Computed values

Mg3SnS4 [#123] by hybrid DFT (HSE06) -> compression modulus 69 GPa
WRuIr2 [#119] by PET-OMat-S (machine-learned potential) -> compression modulus 317 GPa
Pb3Sn2SeTe4 [R-3m], +1.6% biaxial strain in the (11-20) plane by DFT (r2SCAN) (remark: without LO-TO splitting) -> maximum zone-center phonon frequency (no LO-TO splitting) 133 cm⁻¹
NaCa2PO [P4/mmm] by DFT (PBEsol) -> elastic stiffness coefficient c13 18.60 GPa, elastic stiffness coefficient c33 145.4 GPa, elastic stiffness coefficient c44 39.81 GPa, Poisson's ratio (Voigt–Reuss–Hill average) 0.194, speed of sound (longitudinal, polycrystalline) 7.030 km s⁻¹, polycrystalline shear wave velocity 4.332 km s⁻¹
Pt3Au [P-6m2] by DFT (r2SCAN) -> volume per atom 15.9 Å^3/atom
HfZrVN3 [#186] by PET-OMat-S (machine-learned potential) -> volume per atom 10.8 Å^3/atom
CuInSnTe3Se [P1] by hybrid DFT (HSE06) -> volume per atom 31.8 Å^3/atom
CaCu2O3 [#65] by hybrid DFT (HSE06) -> Debye temperature from elastic constants 458.5 K
Y2CuZnP2O2 [P-4m2] by MACE-MPA-0 (machine-learned potential) -> volume per atom 15.7 Å^3/atom
ScPdAg [I4mm], on the lattice of ScAuAg by hybrid DFT (HSE06) -> calculated bandgap energy 0.00 eV
Zr4CoNi [#97] by DFT (r2SCAN) -> density 7.325 g/cm³, mean distance to the closest neighbouring atom 2.714 Å, Co–neighbour distance averaged over the 10 closest atoms 2.720 Å, Ni–neighbour distance averaged over the 10 closest atoms 2.720 Å
HfZrZnGa [#119] by DFT (r2SCAN) -> lowest q = 0 optical phonon frequency ν_opt (minus sign if imaginary) 137.9 cm⁻¹
ordered Mg0.25Hg0.75Te [#160] by DFT (PBEsol) -> lowest q = 0 optical phonon frequency ν_opt (minus sign if imaginary) 17.78 cm⁻¹, in-plane (⊥ c) lattice thermal conductivity at 300 K 1.717 W m⁻¹ K⁻¹
SeO2 (selenium dioxide) [#41] by DFT-LDA -> formation energy -0.63 eV/atom [lab value: SeO2 (tetragonal, P42/mbc): formation enthalpy -225.1 kJ/mol (298 K)]
RbY2TlTe4 [P-6m2] by PET-OMat-S (machine-learned potential) -> formation energy -1.24 eV/atom
MgHg2ZnS4 [#160] by DFT (PBEsol) -> Debye temperature from elastic constants 214.5 K
LuZrTi2P2 [I4mm], -1.5% biaxial strain in the (001) plane by DFT (r2SCAN) -> lowest q = 0 optical phonon frequency ν_opt (minus sign if imaginary) 133.3 cm⁻¹
Cs4TlI5 [#79] by TASK (remark: doubtful) -> conduction-band effective mass 0.72 m_0
Hf4TaNbC6 [#12] by DFT (r2SCAN) -> volume per atom 12.0 Å^3/atom
NaLaIn2Cl6 [#146] by hybrid DFT (HSE06) (remark: without LO-TO splitting) -> maximum zone-center phonon frequency (no LO-TO splitting) 251 cm⁻¹
zinc silicate phase II, at 6 GPa by r2SCAN+D3(BJ)-ATM -> lowest q = 0 optical phonon frequency ν_opt (minus sign if imaginary) 88.64 cm⁻¹, average electronic part of the relative permittivity 3.212, orientationally averaged refractive index in the long-wavelength limit 1.792, birefringence n∥ − n⊥ relative to the optic axis -0.020 [lab value: Zn2SiO4 (willemite) at ambient pressure: refractive index 1.691 (natural mineral); Zn2SiO4 (β) at ambient pressure: size of the birefringence 0.009 (at 589 nm)]
SnGe2N4 [#74], +1.5% (010) biaxial strain by PET-OMat-S (machine-learned potential) -> volume per atom 11.7 Å^3/atom
VCoGe [P63/mmc], -1.6% biaxial strain in the (0001) plane by hybrid DFT (HSE06) -> lowest q = 0 optical phonon frequency ν_opt (minus sign if imaginary) -66.70 cm⁻¹
HfO2 (hafnium oxide) [#31], strained +2.25% in shear between [100] and [010] by DFT (r2SCAN) -> mean distance to the closest neighbouring atom 2.069 Å, smallest first-neighbour distance of oxygen 2.059 Å, largest O–ligand distance in the first coordination shell 2.318 Å
InCdGaF6 [#149] by PET-MAD-S 1.6 (machine-learned potential) (remark: without LO-TO splitting) -> maximum zone-center phonon frequency (no LO-TO splitting) 503 cm⁻¹
Ba2Hg [#139] by DFT (PBEsol) -> lowest q = 0 optical phonon frequency ν_opt (minus sign if imaginary) 58.14 cm⁻¹
MgCN2 (magnesium cyanamide) [#166], +0.5% (11-20) biaxial strain by mBEEF -> volume per atom 11.0 Å^3/atom
TiPtGe [#187] by HISS+SOC -> average DOS within approximately ±0.2 eV of the Fermi level 0.206 states/eV per atom, mean Fermi speed 3.210 10⁵ m/s
InSnF5 [#71] by vdW-DF (remark: doubtful) -> hole eff. mass (directional harmonic avg.) 2.381 m_0
SrCaSb [#139] by HISS+SOC -> volume per atom 34.6 Å^3/atom
In3GaAsBi3 [#160], in the unit cell of In3GaAsSb3 by HISS -> calculated bandgap energy 0.00 eV
RuRhGa2 [#123] by DFT (PBEsol) (remark: without LO-TO splitting) -> maximum zone-center phonon frequency (no LO-TO splitting) 261 cm⁻¹